When Tc$_{Ti}$ in rutile (titanium dioxide) (charge -1, spin 1, about D2h symmetry, nucleus: Ti with 6 O at 1.86 to 2.05 Å, 2.84 Å from the atom with the most spin, mean of 2 alike) is calculated with DD-PBE0 on HSE06 geometries, the spin density integrated over the atom's Voronoi cell is -0.039 electrons. We ran HSE06 on Si$_{Y}$ in cubic yttrium oxide (charge 0, spin 1/2, on the Y site with 6 O at a mean 2.28 Å, about C1 symmetry, nucleus: O with 4 Y at 2.21 to 2.31 Å, 2.31 Å from the atom with the most spin) (remark: this charge is never the stable one) and found that its local p-channel spin population (PAW-sphere projection) is 0.007 electrons. When Cl at the Mo/β-Si$_{3}$N$_{4}$ coincidence phase boundary, (110) plane of Mo against (0001) plane of β-Si$_{3}$N$_{4}$ (substituting for Mo on the interface plane, one solute atom per 1.05 nm², matched at 15:2 surface cells, rotated by 19.5°, Si3N4 strained by 3.6% and 1.5%) is calculated with r2SCAN (remark: not checked against measurements; an idealized interface, with no sites tried inside the Si3N4; a lower structure may exist; a lower, rearranged form isn't counted; the solute relaxes over 1 Å off that site), the segregation energy ΔE$_{seg}$ from a bulk Mo substitutional site (negative if bound) is -2.93 eV. We ran optB88-vdW//rev-vdW-DF2 on the reaction Mo(C6H6)2* → Mo(cyclo[CCHCHCHCHCH])(C6H6)* + H* on Si-terminated tetragonal MoSi2(112) precovered with 4.8 CH3 per nm² (surface cell area 1.65 nm²) (remark: the same calculation in rev-vdW-DF2 missed its lab check on clean surfaces' barriers; the barrier may be too high, as the path starts above the reactants' lowest state; the barrier may be too low, as DFT didn't follow the whole path; DFT didn't follow the whole path) and found that its E$_{TS}$ − E$_{IS}$, with the adsorbed reactant as initial state is 1.45 eV and its transition-state energy referenced to the vapour-phase reactant is 0.71 eV. We ran rev-vdW-DF2 on r²SCAN+rVV10 geometries on one H2 molecule in amorphous GeSe (at one cell's lowest site, centred 3.35 Å from the nearest atom of the undisturbed glass, closest contact H to Se 3.09 Å) (remark: not checked against measurements; a learned potential made the glass) and found that its solution energy (relative to the free gas, negative if bound) is -0.14 eV. When a V$_{B}$-C$_{N}$ pair in BN (boron nitride) (space group F-43m, no. 216) (charge -1, nearly C3v symmetry, atom: the defect's C, with 3 B as neighbours) is calculated with r2SCAN, the maximum eigenvalue of the atom's 3×3 on-site Hessian block (all other atoms frozen) is 43.7 eV/Å², the middle eigenvalue of the on-site force-constant matrix with all other atoms held fixed is 41.3 eV/Å² and the lowest eigenvalue of the single-atom Hessian (all other atoms frozen) is 15.0 eV/Å². We ran r2SCAN on Cl replacing Co at the coincident-site interface formed by Si-terminated CoSi$_{2}$(111) and Ta-terminated WC-type TaN(0001) (solute replacing Co, d = 0.5 Å from the interface plane, solute density 1/0.86 nm⁻², coincidence cell 7:12, twist 10.9°, ε(TaN) = -2.2%, -2.2%) (remark: not checked against measurements; an idealized interface, with no sites tried inside the TaN) and found that its solute binding energy relative to a substitutional site in bulk CoSi$_{2}$, negative if bound is 0.64 eV. When an O atom (bonded to 1 Ga and 3 Zn; 2.94 Å from the defect) at an O vacancy holding two H (charge +2; as one H on metal and a hydroxyl; the missing O was bonded to 4 Zn; nearest metals Zn at 1.9 Å, Zn at 2.0 Å, Zn at 2.4 Å, Zn at 2.7 Å and Zn at 3.5 Å) in amorphous gallium zinc oxide with an atomic Ga:Zn ratio of 1:5 is calculated with r2SCAN (remark: such values missed their lab check; a learned potential made the glass), the electric quadrupole coupling constant C_Q of the O-17 nucleus is -2.39 MHz and the quadrupolar asymmetry parameter η$_{Q}$ is 0.51. When rock-salt AlN co-doped with 8.33 at.% Mg and 4.17 at.% V (cation basis) (fully relaxed, single Al$_{42}$Mg$_{4}$V$_{2}$N$_{48}$ SQS) is calculated with r²SCAN+rVV10 (remark: this method missed its lab check), the ΔE relative to wurtzite is 260.8 meV per formula unit. When the etch step *Zn + *OH + HF(g) + H2O(g) → *Zn-F + H2O(g) + H2O(g) (HF turning OH into H2O, with H2O as the proton's relay) on wurtzite ZnO(0001) surface bearing 5.6 bridging OH groups per nm² (1.08 nm² surface cell) is calculated with rev-vdW-DF2//r²SCAN+rVV10 (remark: not checked against measurements; other bonds change too; the polar slab has an unscreened field), the ΔE (separated reactants → separated products) is -0.27 eV and the ΔE (separated reactants → adsorbed products) is -2.64 eV. When Sb$_{Al}$ in Al$_{3}$Sc (scandium trialuminide) (space group Pm-3m, no. 221) is calculated with r2SCAN, the Bader charge on Sb is -1.59 e, the local magnetic moment on Sb is 0 μB, the shortest antimony-scandium distance is 2.89 Å and the shortest antimony-aluminum distance is 2.99 Å. We ran r2SCAN on a Ga atom (bonded to 4 O; 2.66 Å from the defect) at interstitial H (charge -1; as a hydroxyl; nearest metals Ga at 2.5 Å, Zn at 2.6 Å, Ga at 2.7 Å, Zn at 2.7 Å and Zn at 2.7 Å) in amorphous gallium zinc oxide with an atomic Ga:Zn ratio of 1:2 (remark: such values missed their lab check; a learned potential made the glass; metals trap two of the electrons, and in HSE06 such forms are almost never as stable as charge +1; the sign means little, as η is near 1) and found that its ⁷¹Ga quadrupolar coupling constant C_Q is 13.3 MHz and its quadrupolar asymmetry parameter η$_{Q}$ is 0.95.